Simulation summary

r2SCAN gives the 13 O atoms (those within 4 Å of the defect) at interstitial H (charge -1; as H on metal; nearest metals In at 1.8 Å, In at 1.9 Å, Ga at 2.6 Å, Ga at 3.0 Å and Ga at 3.1 Å) in amorphous indium-gallium oxide (1:2 In:Ga) (remark: not checked against measurements; a learned potential made the glass; usually not the lowest form at this charge; includes a lasting rearrangement of the glass; without the cell's charged background, about 0.2 eV higher per unit of positive charge) an average initial-state O 1s core-level binding energy shift relative to the same atoms in the defect-free structure of -0.18 eV. r2SCAN gives the 12 O atoms (those within 4 Å of the defect) at an O vacancy (charge 0; the missing O was bonded to 1 In, 1 Ga and 1 Zn; nearest metals Zn at 1.6 Å, Ga at 1.6 Å, In at 2.2 Å, Ga at 3.2 Å and Ga at 3.7 Å) in amorphous In-Ga-Zn oxide (In:Ga:Zn = 3:2:1) (remark: not checked against measurements; a learned potential made the glass) an average initial-state O 1s core-level binding energy shift relative to the same atoms in the defect-free structure of -0.02 eV. r2SCAN predicts that the 16 O atoms (those within 4 Å of the defect) at an O vacancy with one H 2.1 Å away (charge -1; as H on metal; the missing O was bonded to 3 Ga; the metals nearest to the vacant site are Ga at 1.7 Å, In at 1.7 Å, Ga at 2.7 Å, Ga at 3.3 Å and Ga at 3.4 Å) in amorphous indium-gallium oxide (1:1 In:Ga) (remark: not checked against measurements; a learned potential made the glass; metals trap two of the electrons, and in HSE06 such forms are almost never as stable as charge +1; includes a lasting rearrangement of the glass; without the cell's charged background, about 0.2 eV higher per unit of positive charge) has an average initial-state O 1s core-level binding energy shift relative to the same atoms in the defect-free structure of -0.07 eV. r2SCAN predicts that the 108 O atoms in amorphous In-Ga oxide (In:Ga = 2:1) (defect-free, quenched sample 8) (remark: not checked against measurements; a learned potential made the glass) has an average initial-state O 1s binding energy shift of the 22 atoms bonded to 2 In and 1 Ga, relative to the average over all O atoms of -0.23 eV, an average initial-state O 1s binding energy shift of the 15 atoms bonded to 2 In and 2 Ga, relative to the average over all O atoms of 0.32 eV, a mean initial-state O 1s BE shift of the 9 atoms with 3 In nearest neighbors (vs. the overall O mean) of -0.37 eV, an average initial-state O 1s binding energy shift of the 31 atoms bonded to 3 In and 1 Ga, relative to the average over all O atoms of 0.12 eV, a mean initial-state O 1s BE shift of the 17 atoms with 4 In nearest neighbors (vs. the overall O mean) of -0.01 eV and an average initial-state O 1s binding energy shift of the 11 atoms bonded to 1 In and 2 Ga, relative to the average over all O atoms of -0.07 eV. r2SCAN gives the 15 O atoms (those within 4 Å of the defect) at an O vacancy with one H 2.4 Å away (charge -1; as H on metal; the missing O was bonded to 4 Zn; the metals nearest to the vacant site are Zn at 1.6 Å, Zn at 1.6 Å, Zn at 1.8 Å, Zn at 2.3 Å and Zn at 3.2 Å) in amorphous Ga-Zn oxide (Ga:Zn = 1:5) (remark: not checked against measurements; a learned potential made the glass; the structure isn't a minimum in HSE06; it may ionize in a larger cell; metals trap two of the electrons, and in HSE06 such forms are almost never as stable as charge +1; without the cell's charged background, about 0.2 eV higher per unit of positive charge) an average initial-state O 1s core-level binding energy shift relative to the same atoms in the defect-free structure of -0.10 eV. r2SCAN gives the 10 O atoms (those within 4 Å of the defect) at an O vacancy (charge +2; the missing O was bonded to 2 In and 1 Zn; nearest metals In at 2.3 Å, Zn at 2.4 Å, In at 2.6 Å, Zn at 2.9 Å and In at 3.1 Å) in non-crystalline In–Ga–Zn oxide with [In]:[Ga]:[Zn] = 4:1:1 (remark: not checked against measurements; a learned potential made the glass; without the cell's charged background, about 0.2 eV higher per unit of positive charge) an average initial-state O 1s core-level binding energy shift relative to the same atoms in the defect-free structure of 0.27 eV. r2SCAN gives the 13 O atoms (those within 4 Å of the defect) at an O vacancy (charge +2; the missing O was bonded to 2 Ga and 1 Zn; nearest metals Ga at 1.9 Å, Ga at 2.2 Å, Zn at 2.5 Å, Ga at 3.4 Å and Ga at 3.5 Å) in amorphous gallium-zinc oxide (2:1 Ga:Zn) (remark: not checked against measurements; a learned potential made the glass; without the cell's charged background, about 0.2 eV higher per unit of positive charge) an average initial-state O 1s core-level binding energy shift relative to the same atoms in the defect-free structure of 0.19 eV. r2SCAN predicts that the 13 O atoms (those within 4 Å of the defect) at an O vacancy holding one H (charge +1; as H on metal; the missing O was bonded to 2 In, 1 Ga and 1 Zn; nearest metals Zn at 2.0 Å, In at 2.2 Å, In at 2.3 Å, Ga at 2.5 Å and In at 3.3 Å) in non-crystalline In–Ga–Zn oxide with [In]:[Ga]:[Zn] = 1:2:1 (remark: not checked against measurements; a learned potential made the glass; without the cell's charged background, about 0.2 eV higher per unit of positive charge) has an average initial-state O 1s core-level binding energy shift relative to the same atoms in the defect-free structure of 0.15 eV. r2SCAN predicts that the 12 non-hydroxyl O atoms (those within 4 Å of the defect) at interstitial H (charge +1; as a hydroxyl; nearest metals Ga at 2.3 Å, Ga at 2.6 Å, In at 2.8 Å, Zn at 2.9 Å and In at 3.0 Å) in amorphous phase of InGaZnO4 (3 K/ps quench) (remark: not checked against measurements; a learned potential made the glass; includes a lasting rearrangement of the glass; without the cell's charged background, about 0.2 eV higher per unit of positive charge) has an average initial-state O 1s core-level binding energy shift relative to the same atoms in the defect-free structure of -0.07 eV. r2SCAN predicts that the 11 O atoms (those within 4 Å of the defect) at an O vacancy (charge +2; the missing O was bonded to 4 In; nearest metals In at 2.4 Å, In at 2.4 Å, In at 2.4 Å, In at 2.5 Å and In at 3.1 Å) in amorphous In2O3 (remark: not checked against measurements; a learned potential made the glass; without the cell's charged background, about 0.2 eV higher per unit of positive charge) has an average initial-state O 1s core-level binding energy shift relative to the same atoms in the defect-free structure of 0.25 eV. r2SCAN predicts that the 8 non-hydroxyl O atoms (those within 4 Å of the defect) at interstitial H (charge -1; as a hydroxyl; nearest metals Zn at 2.2 Å, Zn at 2.4 Å, Ga at 2.4 Å, Zn at 2.7 Å and Zn at 2.8 Å) in amorphous In-Ga-Zn oxide (In:Ga:Zn = 1:3:6) (remark: not checked against measurements; a learned potential made the glass; metals trap two of the electrons, and in HSE06 such forms are almost never as stable as charge +1; includes a lasting rearrangement of the glass; without the cell's charged background, about 0.2 eV higher per unit of positive charge) has an average initial-state O 1s core-level binding energy shift relative to the same atoms in the defect-free structure of -0.04 eV. r2SCAN predicts that the 12 O atoms (those within 4 Å of the defect) at interstitial H (charge -1; as H on metal; nearest metals Ga at 1.6 Å, Ga at 1.7 Å, Ga at 2.8 Å, Ga at 3.0 Å and Ga at 3.1 Å) in amorphous Ga-Zn oxide (Ga:Zn = 5:1) (remark: not checked against measurements; a learned potential made the glass; usually not the lowest form at this charge; without the cell's charged background, about 0.2 eV higher per unit of positive charge) has an average initial-state O 1s core-level binding energy shift relative to the same atoms in the defect-free structure of -0.21 eV. r2SCAN predicts that the 12 O atoms (those within 4 Å of the defect) at interstitial H (charge -1; as H on metal; nearest metals Ga at 1.5 Å, Ga at 2.6 Å, Ga at 2.6 Å, In at 2.9 Å and Zn at 3.2 Å) in non-crystalline In–Ga–Zn oxide with [In]:[Ga]:[Zn] = 1:4:1 (remark: not checked against measurements; a learned potential made the glass; usually not the lowest form at this charge; includes a lasting rearrangement of the glass; without the cell's charged background, about 0.2 eV higher per unit of positive charge) has an average initial-state O 1s core-level binding energy shift relative to the same atoms in the defect-free structure of -0.03 eV. PBEsol on HSE06 geometries predicts that the model's 9 O atoms bonded to two Hf and one Si in the amorphous HfO2 in a stack of HfO2/SiO2 on strained Si0.5Ge0.5(001) with the in-plane lattice constant of Si (remark: atoms' shifts narrowly missed their lab check; one small model of the interface; the alloy is an ordered stand-in; includes this model's interface dipole) has an initial-state ⟨ΔBE⟩ of O 1s vs. the interior average of the amorphous SiO2 on top of the channel of 0.18 eV, a minimum initial-state O 1s core-level shift relative to the mean binding energy inside the amorphous SiO2 on the top surface of the channel of -0.25 eV and a highest initial-state ΔEB(O 1s) relative to the mean EB inside the amorphous SiO2 layer on the upper side of the channel of 0.41 eV. r2SCAN gives the 12 non-hydroxyl O atoms (those within 4 Å of the defect) at interstitial H (charge -1; as a hydroxyl; nearest metals Ga at 2.6 Å, In at 2.7 Å, Ga at 2.8 Å, Ga at 3.1 Å and Ga at 3.2 Å) in amorphous indium-gallium oxide (1:5 In:Ga) (remark: not checked against measurements; a learned potential made the glass; metals trap two of the electrons, and in HSE06 such forms are almost never as stable as charge +1; includes a lasting rearrangement of the glass; without the cell's charged background, about 0.2 eV higher per unit of positive charge) an average initial-state O 1s core-level binding energy shift relative to the same atoms in the defect-free structure of -0.04 eV. r2SCAN predicts that the 12 O atoms (those within 4 Å of the defect) at an O vacancy holding one H (charge +1; as H on metal; the missing O was bonded to 1 In and 3 Zn; nearest metals Zn at 1.7 Å, Zn at 2.0 Å, Zn at 2.3 Å, In at 2.8 Å and In at 3.1 Å) in amorphous indium-zinc oxide (1:2 In:Zn) (remark: not checked against measurements; a learned potential made the glass; includes a lasting rearrangement of the glass; without the cell's charged background, about 0.2 eV higher per unit of positive charge) has an average initial-state O 1s core-level binding energy shift relative to the same atoms in the defect-free structure of 0.06 eV. r2SCAN predicts that the 13 O atoms (those within 4 Å of the defect) at an O vacancy (charge +2; the missing O was bonded to 2 In and 2 Zn; nearest metals Zn at 2.2 Å, In at 2.5 Å, Zn at 2.6 Å, In at 2.7 Å and Zn at 3.6 Å) in non-crystalline In–Ga–Zn oxide with [In]:[Ga]:[Zn] = 3:1:1 (remark: not checked against measurements; a learned potential made the glass; without the cell's charged background, about 0.2 eV higher per unit of positive charge) has an average initial-state O 1s core-level binding energy shift relative to the same atoms in the defect-free structure of 0.23 eV. r2SCAN gives the 15 O atoms (those within 4 Å of the defect) at an O vacancy holding one H (charge +1; as H on metal; the missing O was bonded to 1 Ga and 3 Zn; nearest metals Zn at 2.0 Å, Zn at 2.0 Å, Ga at 2.1 Å, Zn at 2.1 Å and Ga at 3.2 Å) in amorphous gallium-zinc oxide (1:1 Ga:Zn) (remark: not checked against measurements; a learned potential made the glass; without the cell's charged background, about 0.2 eV higher per unit of positive charge) an average initial-state O 1s core-level binding energy shift relative to the same atoms in the defect-free structure of 0.06 eV. r2SCAN gives the 12 O atoms (those within 4 Å of the defect) at an O vacancy (charge 0; the missing O was bonded to 1 Ga and 3 Zn; nearest metals Ga at 1.6 Å, Zn at 1.7 Å, Zn at 1.9 Å, Zn at 2.4 Å and Zn at 3.4 Å) in non-crystalline In–Ga–Zn oxide with [In]:[Ga]:[Zn] = 2:1:3 (remark: not checked against measurements; a learned potential made the glass) an average initial-state O 1s core-level binding energy shift relative to the same atoms in the defect-free structure of 0.00 eV.